First-principles data

compound & symmetry & case & method & result \\
\hline
orthorhombic TaNiPd4Au4(0 1 0) slab & Cmmm & sites: 2 & RPA, on RPBE's structures & adsorption energy of CO in the RPA -0.42 eV \\
tetragonal WBO4 & I41/amd & - & r2SCAN+U & density 8.05 g/cm³; energy above competing phases 27 meV/atom \\
trigonal Ca3PbSnAs2Se2 & P-3m1 & - & r2SCAN+rVV10 & bulk modulus 46 GPa \\
cubic Bi12AlO20 & I23 & - & r2SCAN+rVV10 & density 9.40 g/cm³; energy above competing phases 27 meV/atom; cohesive energy 4.23 eV/atom; states at Fermi level 0.37 per eV per atom \\
Rb3Ba5TiNb2VO15(O2) & P1 & - & r2SCAN & volume 17.9 Å³/atom \\
orthorhombic Pd13Be11Ga2 & Cmmm & - & r2SCAN & energy above competing phases 28 meV/atom; states at Fermi level 0.36 per eV per atom \\
orthorhombic MnUO4 (manganese uranate) & Pbcn & - & r2SCAN & elongation of the equilibrium shape 1.14; flatness of the equilibrium shape 1.08; share of the equilibrium shape on its main form of face 55 %; mean surface energy of the equilibrium shape 0.99 J/m²; formation energy of a 5 nm particle -2.824 eV per atom; sphericity of the equilibrium shape 0.93 \\
orthorhombic Au2CuAl(1 1 0) slab & Pmm2 & - & PBEsol & surface energy 1.24 J/m2 \\